Calculated properties

tetragonal TiZrNi (space group #107) / DFT-PBEsol / lowest optical phonon at the zone centre (negative if imaginary): 141.6 cm⁻¹
Ti5Te (space group Cmmm), at 16 GPa / PET-OMAD-S (machine-learned potential) / lowest optical phonon at the zone centre (negative if imaginary): 101.8 cm⁻¹
tetragonal AlRuAs (space group #129) / DFT-PBEsol / lowest optical phonon at the zone centre (negative if imaginary): 93.15 cm⁻¹ / resistivity from phonons at 300 K (in the basal plane): 58.49 μΩ cm / resistivity from phonons at 300 K (along c): 23.12 μΩ cm / electron-phonon coupling constant λ: 0.276 / electrons' mean free path at 300 K: 8.826 nm
tetragonal TaCu$_{5}$ (space group #123) / DFT-PBEsol / lowest optical phonon at the zone centre (negative if imaginary): 91.29 cm⁻¹ / resistivity from phonons at 300 K (in the basal plane): 11.24 μΩ cm / resistivity from phonons at 300 K (along c): 21.68 μΩ cm / electron-phonon coupling constant λ: 0.518 / electrons' mean free path at 300 K: 7.566 nm
tetragonal ZrIr$_{2}$Zn (space group #123), -1.5% biaxial strain in the (110) plane / DFT (r2SCAN) / lowest optical phonon at the zone centre (negative if imaginary): 129.1 cm⁻¹
CdTl4P4S (space group R3m), on the lattice of CdIn4P4S / DFT (r2SCAN) / lowest optical phonon at the zone centre (negative if imaginary): 23.68 cm⁻¹
tetragonal TiWRu$_{4}$Al$_{2}$ (space group #123) / PET-OMAD-S (machine-learned potential) / lowest optical phonon at the zone centre (negative if imaginary): 138.6 cm⁻¹
rhombohedral Hf$_{2}$TiSe$_{6}$ (space group #148), +1.5% biaxial strain in the (0001) plane / r2SCAN+D3(BJ) / lowest optical phonon at the zone centre (negative if imaginary): 56.04 cm⁻¹